When HfI4 adsorbed on a full inhibitor layer of acetic acid (bound by AcOH + OH* → C2H3O2* + H2O; 3.4 per nm²) on amorphous SiO2 with 4.1 OH/nm² (1.45 nm² periodic slab model) is calculated with transition-state theory on rev-vdW-DF2//r2SCAN+rVV10 (remark: not checked against measurements; one patch of a glass that a learned potential made; the slab has a lower form; with estimated vibrations), the Arrhenius activation energy of molecular desorption (250 °C) is 1.16 eV, the log10 of the rate constant of molecular desorption in s⁻¹ (150 °C) is 3.8, the log10 of the rate constant of molecular desorption in s⁻¹ (250 °C) is 6.5 and the log10 of the rate constant of molecular desorption in s⁻¹ (350 °C) is 8.3.
When V_In in indium gallium zinc oxide (InGaZnO4) (P2/m) (Ga and Zn ordered in rows, charge -2, spin 1/2, on the In site with 6 O at a mean 2.19 Å, about Cs symmetry, nucleus: In with 6 O at 2.13 to 2.23 Å, 5.07 Å from the atom with the most spin, mean of 2 alike) is calculated with DD-PBE0 on HSE06 geometries (remark: the isotropic part lacks core polarization), the isotropic ¹¹⁵In hyperfine coupling a is -6.11 MHz and the axial ¹¹⁵In hyperfine coupling b (A∥ = a + 2b) is 0.24 MHz.
When a Ga atom (neighbours O at 1.88, 1.90, 1.98 and 2.01 Å; H at 1.67 Å; nearest metal Ga at 2.95 Å; 1.67 Å from the defect) at an O vacancy holding one H (charge -1; as H on metal; the missing O was bonded to 1 In and 3 Ga; nearest metals Ga at 1.5 Å, Ga at 2.1 Å, Ga at 2.1 Å, In at 2.3 Å and In at 3.5 Å) in amorphous In-Ga oxide (In:Ga = 1:5) is calculated with LAK ΔSCF on r2SCAN geometries (remark: not checked against measurements; a learned potential made the glass; metals trap two of the electrons, and in HSE06 such forms are almost never as stable as charge +1; without the cell's charged background, about 0.2 eV higher per unit of positive charge), the core-level Ga 2p binding-energy shift (relative to its element's mean in the defect-free film) is -0.37 eV.
When the reaction O-H* + Hf(NMe2)4 → O-Hf(NMe2)3* + HNMe2 (Hf(NMe2)4 = tetrakis(dimethylamido)hafnium) at a full inhibitor layer of iodoethane (bound by EtI → C2H5* + I*; 1.7 per nm²) on amorphous HfO2 with 6.7 OH/nm² (supercell area 1.19 nm², p_gas = 10 Pa) is calculated with transition-state theory on optB88-vdW//r2SCAN+rVV10 (remark: not checked against measurements; crowded by its periodic images; one patch of a glass that a learned potential made; other bonds change too; with estimated vibrations), the log10 of the net rate per site in s⁻¹, ignoring competing reactions (150 °C) is 4.1, the log10 of the net rate per site in s⁻¹, ignoring competing reactions (250 °C) is 4.1 and the log10 of the net rate per site in s⁻¹, ignoring competing reactions (350 °C) is 4.0.
We ran PBEsol ΔSCF on r2SCAN+rVV10 geometries on a surface Si atom (bonded to 3 Si, and to C of the adsorbate; 0.4 Å below the adsorbate-free surface's top heavy atom) beside intact adsorbed hexafluoroacetylacetone (enol) on adsorbate-free Si(100) with buckled Si-Si dimers in a p(2×2) arrangement (adsorbate coverage of 0.85 per nm²) (remark: its lab check passed, but had no case like this) and found that its core-level Si 2p3/2 binding energy (from the vacuum level of the adsorbate-free surface, calibrated to one measured line) is 104.63 eV and its core-level Si 2p3/2 binding-energy shift (relative to the substrate's own line) is 0.29 eV.
We ran r2SCAN+rVV10//rev-vdW-DF2 on the F-transfer step from adsorbed SiH3F to the W(110) surface, SiH3F* → SiH3* + F* (remark: not checked against measurements) and found that its reaction energy (each species adsorbed separately) is 0.36 eV.
When the gas-phase dissociative electron attachment e⁻ + GeO(OH) → GeO⁻ + OH is calculated with ωB97M-V//ωB97X-D3(BJ) (remark: not checked against measurements), the thermochemical threshold energy at 0 K is 1.41 eV.
We ran HSE06-D3(BJ)//r2SCAN+rVV10 on the reaction PH2(tBu) → C4H10P* + H* (by P-H scission, with the H going to the surface's O; PH2(tBu) = (tert-butyl)phosphine) on amorphous Al2O3 with 7.2 OH per nm² (1.11 nm² cell) (remark: not checked against measurements; one patch of a glass that a learned potential made; the slab has a lower form) and found that its reaction energy (from the separated reactants to the adsorbed products) is 0.09 eV.
When the aqueous reaction Si(NH2)(NHSiH3)3 + H2O2 → NH3 + Si(OOH)(NHSiH3)3 (undissociated molecules at 1 mol/L in pure water, no explicit solvent) is calculated with r2SCAN-D4/SMD//B3LYP-D4 (remark: checked against only a few measurements), the Gibbs energy of reaction at 25 °C is -38.0 kJ/mol.
We ran ωB97M-V//ωB97X-D3(BJ) on gaseous As(iPr)Cl (name: chloro(isopropyl)arsenic) (remark: not checked against measurements) and found that its adiabatic ionization energy is 7.88 eV.
When the reaction Si(NH2)4 + H2O → NH3 + Si(OH)(NH2)3 in aqueous solution (purely implicit solvation in pure water, undissociated molecules at 1 M) is calculated with LC-ωPBE-D3(BJ)/SMD//B3LYP-D4 (remark: checked against only a few measurements), the Gibbs energy of reaction at 25 °C is -48.7 kJ/mol.
When Ru substituting for one Cu atom in the first layer of the Cu(111) surface is calculated with BEEF-vdW on rescaled rev-vdW-DF2 geometries (remark: the same calculation in rev-vdW-DF2 missed its lab check on pure metals), the substitution energy (Ru taken from solid Ru, Cu returned to solid Cu) is 1.36 eV and the segregation energy (from the like site 4.1 Å deep, negative if this site is favored) is 0.46 eV.